DFT results

When VWNbC₃ (No. 44) is calculated with PBEsol, the average volume per atom is 10.0 Å3/atom.

When VPdNi₂Ge₂ (No. 99) (at a pressure of 15 GPa) is calculated with PBEsol (remark: without LO-TO splitting), the highest optical phonon frequency at Γ is 341 1/cm.

We ran PBEsol on AgIn₃As₂S₂ (No. 115) (at a pressure of 3 GPa) (remark: without LO-TO splitting) and found that its highest optical phonon frequency at Γ is 299 1/cm.

We ran HSE06 on Ti3GaC (Cmcm) and found that its calculated electronic band gap is 0.00 eV.

We ran WC on Al₄AsSb₃ (No. 156) (remark: doubtful: the gap is so narrow that the bands may be inverted) and found that its me* is 0.10 m_0.

When WAl (No. 129) (cell parameters taken from WSi) is calculated with r2SCAN, the lowest optical phonon frequency at Γ (imaginary shown as negative) is 180.0 1/cm.

We ran r2SCAN on ScPt₂Zn (No. 139) and found that its phonon-limited basal-plane resistivity at 300 K is 18.88 micro-ohm cm, its c-axis ρe-ph at 300 K is 3.515 micro-ohm cm, its electron-phonon mass enhancement parameter λ is 0.195 and its electron mean free path at 300 K is 17.75 nm.

We ran r²SCAN-L on W₃NbC₂N₂ (No. 25) (remark: doubtful: it includes the strain energy of another functional's geometry) and found that its formation enthalpy is -0.41 eV per atom.

When LaMgNi₂Ga₂ (No. 164) (at a pressure of 9 GPa) is calculated with PBEsol (remark: without LO-TO splitting), the highest optical phonon frequency at Γ is 338 1/cm.

When CsAuHgTe₂ (No. 67) is calculated with PBEsol, the directionally averaged hole effective mass (harmonic mean) is 0.473 m_0, the Hill shear modulus is 4.31 GPa, the Hill Young's modulus EH is 11.88 GPa, the Poisson's ratio (Voigt–Reuss–Hill average) is 0.378 and the longitudinal acoustic velocity (polycrystalline average) is 1.740 km s⁻¹.

When MgZnS2 (Pna21) (+1% biaxial strain in the (001) plane) is calculated with r2SCAN, the calculated direct band gap is 3.375 eV.

When NbRu3 (I4/mmm) is calculated with optB88-vdW, the average volume per atom is 14.9 Å3/atom.